- Mn2Ir3Al3 (P4/mmm), (104) surface: DFT (r2SCAN) surface energy per unit area 2.2 J m⁻²
- H1 Tl1 V1 (I4/mmm, #139): DFT (r2SCAN) formation energy per atom 0.1 eV atom⁻¹